DFT results

When hole carriers in magnesium scandium selenide spinel is calculated with r2SCAN+SOC, the thermoelectric power (TEP) at 900 K with doping of 1e+18 per cubic centimetre is 664 μV/K, the thermoelectric power (TEP) at 900 K with doping of 1e+19 per cubic centimetre is 467 μV/K, the thermoelectric power (TEP) at 900 K with doping of 1e+20 per cubic centimetre is 273 μV/K and the thermoelectric power (TEP) at 900 K with doping of 1e+21 per cubic centimetre is 111 μV/K.

When NaZnSiO3(OH) (P2_12_12_1) is calculated with r²SCAN, the max. longitudinal piezo coefficient e is 0.13 C/m², the longitudinal piezoelectric d constant maximised over direction is 1.9 pC/N, the maximum shear piezoelectric response d_shear is 6.3 pC/N, the abs(dh) is 0.0 pC/N, the effective g33 along the optimum direction is 31.4 mV m/N and the largest squared thickness coupling factor is 0.2 %.

When electrons in Te2O5 (P21) is calculated with r2SCAN+SOC, the thermoelectric power (TEP) at 600 K with doping of 1e+18 per cubic centimetre is -634 μV/K, the thermoelectric power (TEP) at 600 K with doping of 1e+19 per cubic centimetre is -436 μV/K, the thermoelectric power (TEP) at 600 K with doping of 1e+20 per cubic centimetre is -243 μV/K and the thermoelectric power (TEP) at 600 K with doping of 1e+21 per cubic centimetre is -75 μV/K.

We ran r2SCAN and r2SCAN+rVV10 on Tl2Au2P2Se6 (C2/m) and found that its optical permittivity ε_opt is 8.34, its ε_ionic is 8.69, its refractive index n is 2.89, its n_max − n_min is 0.110, its reflectivity below the band gap is 0.236 and its αel is 53.0 Å³ per formula unit.

When MoSbOF9 (P2_1/c) is calculated with r2SCAN+rVV10, the max. phonon frequency is 1097 cm^-1, the frequency of the uppermost LO branch as q → 0 is 1097 cm^-1, the arithmetic mean of the phonon frequencies is 327 cm^-1, the Debye temperature ΘD based on the mean phonon frequency ⟨ω⟩ is 627 K, the max. phononic bandgap width is 306 cm^-1 and the zero-point energy is 60.8 meV/atom.

We ran r2SCAN+U on cubic strontium manganite (T = 300 K) and found that its 50% thermal conductivity accumulation frequency at 100 nm grain size is 190 cm^-1 and its 90% thermal conductivity accumulation frequency at 100 nm grain size is 373 cm^-1.

When PdCrTiO6 (P4_2nm) is calculated with r²SCAN (remark: may be too low, without LO-TO splitting), the max. phonon frequency is 780 cm^-1.

We ran HSE06+SOC on electrons as charge carriers in As2Se2S (C2/m) and found that its thermoelectric power (TEP) at 600 K with doping of 1e+18 per cubic centimetre is -477 μV/K, its thermoelectric power (TEP) at 600 K with doping of 1e+19 per cubic centimetre is -287 μV/K, its thermoelectric power (TEP) at 600 K with doping of 1e+20 per cubic centimetre is -134 μV/K and its thermoelectric power (TEP) at 600 K with doping of 1e+21 per cubic centimetre is -54 μV/K.